DFT results

## cubic titanium carbide in Fm-3m, no. 225, Pd substituting for C (Pd_C)
RPBE on r²SCAN geometries results
remark: not checked against measurements
Pd impurity formation energy, referenced to bulk Pd and diamond: 4.25 eV

## α-cristobalite SiO2(101) with 4.9 single silanols per nm², reaction O-SiHMe(OEt)* + H2O → O-SiHMe(OH)* + EtOH (co-reactant's ligand exchange; following O-H* + SiHMe(OEt)2 → O-SiHMe(OEt)* + EtOH; the grafted Si is bonded to one O of the surface), 1.63 nm² cell
HSE06-D3(BJ)//r²SCAN+rVV10 results
vacuum-aligned lowest empty level of the slab after reaction and purge of any gaseous product: -1.30 eV

## amorphous In-Zn mixed oxide with a molar In-to-Zn ratio of 5:1, O atom (neighbours In at 2.12 Å (which has 5 O), In at 2.19 Å (4 O), In at 2.33 Å (5 O), Zn at 2.37 Å (4 O); 2.43 Å from the defect) at an O vacancy (charge +2; the missing O was bonded to 3 In; nearest metals In at 2.3 Å, In at 2.5 Å, In at 2.8 Å, In at 3.2 Å and In at 3.2 Å)
LAK with a full core hole on r²SCAN geometries results
remark: such values missed their lab check; a learned potential made the glass
O K-edge NEXAFS onset shift referenced to the same atom without the defect: 0.27 eV
change in oxygen K-edge X-ray absorption centroid energy from that of the same atom without the defect: -0.45 eV

## free-standing (111) slab of polar orthorhombic (Pca21) Hf0.5Zr0.5O2 with 5 cation layers, polar axis c, Hf and Zr in alternate planes, with 4 HF taken up on each face per 45 Å² cell
one-shot HSE06 on r²SCAN+rVV10 orbitals and geometries results
remark: not checked against measurements; some molecules are loosely bound and turn easily; sensitive to the arrangement of H
ΔIP vs. bare film (bulk VBM reference, mean of both surfaces): 0.33 eV

## amorphous In-Ga-Zn-O (In:Ga:Zn = 2:3:1), In atom (bonded to 5 O; to 6 O without the defect; 2.24 Å from the defect) at an O vacancy holding two H (charge +2; as one H on metal and a hydroxyl; the missing O was bonded to 1 In and 2 Ga; nearest metals Ga at 1.8 Å, In at 2.2 Å, Ga at 2.5 Å, Ga at 3.4 Å and Ga at 3.8 Å)
r2SCAN results
remark: such values missed their lab check, which had only other elements; a learned potential made the glass
¹¹⁵In quadrupolar coupling constant C_Q: 146 MHz
EFG asymmetry parameter η: 0.17

## wurtzite gallium nitride in P63mc, no. 186, F-As pair (F_N–As_N), charge +1, spin 1/2, about C1 symmetry, nucleus: As with 4 Ga at 2.27 to 2.31 Å, part of the defect, 2.28 Å from the atom with the most spin
PBEsol on HSE06 geometries results
remark: this charge is never the stable one
⁷⁵As nuclear quadrupole coupling constant: 40.8 MHz
atomic spin population (Voronoi partitioning): 0.030 electrons

## Zr(N(CH3)2)Cp adsorbed on Al-terminated D023-ZrAl3(110)
optB88-vdW//rev-vdW-DF2 results
remark: the same calculation in rev-vdW-DF2 missed its lab check
formation energy ΔE_f with respect to solid zirconium and gaseous CH4, NH3 and H2: 3.95 eV

## amorphous In-Ga-Zn oxide (In:Ga:Zn = 1:3:2), Zn atom (bonded to 4 O; 2.58 Å from the defect) at interstitial H (charge -1; as a hydroxyl; nearest metals Zn at 2.6 Å, Zn at 2.7 Å, Ga at 2.7 Å, In at 2.8 Å and Ga at 2.9 Å)
HSE06 on r²SCAN geometries results
remark: such values missed their lab check; a learned potential made the glass; metals trap two of the electrons, and in HSE06 such forms are almost never as stable as charge +1
⁶⁷Zn quadrupolar coupling constant C_Q: 29.8 MHz

## H interstitial near the SiO2/4H-SiC(11-20) interface, 4.3 Å into the amorphous SiO2 from interface 1, bonded to 1 O at charge +1, bonded to 1 Si at charge -1, Fermi level at the VBM of 4H-SiC, against H2 molecules
HISS results
remark: one site in one model; not converged with the cell's size; not checked against measurements
ΔH_f (q = +1): -1.31 eV

## a-SiCN:H with 21 at.% H (modeled as Si46N32C26H28), reaction Si-N + HCl → Si-Cl + H-N of one molecule with one Si-N bond, at one 1.71 Å bond picked for a low transition state and as typical, with the attacked Si bonded to 1 H and 3 N, and the leaving N to 1 H and 2 Si at angles of 92° and 131° to the bond
r²SCAN+rVV10 results
remark: this method missed its lab check on reaction energies; the glass is a bond-switching model; this glass's gap and easiest reactions may be those of defects; the attacked bond doesn't fully break
reaction energy relative to the gas-phase molecule and the pristine glass (negative = exothermic): -1.19 eV

## interfacial Cr at coincident Ru(0001)/3C-SiC(111) (Si-terminated), substituting on the most open Ru site, one solute atom per 0.76 nm², matched at 4:3 surface cells, rotated by 30°, SiC strained by 1.4% and 1.4%
r2SCAN results
remark: not checked against measurements; an idealized interface, with no sites tried inside the SiC
E_seg relative to a substitutional site in bulk Ru (negative if bound): -0.38 eV

## alpha-alumina in R-3c, no. 167, C-C pair (C_O–C_O), charge -1, spin 1/2, about C1 symmetry, nucleus: Al with 5 O at 1.87 to 2.05 Å and 1 C at 1.92 Å, 2.76 Å from the atom with the most spin
PBEsol on HSE06 geometries results
²⁷Al quadrupolar coupling constant: -9.19 MHz
atomic spin population (Voronoi partitioning): 0.050 electrons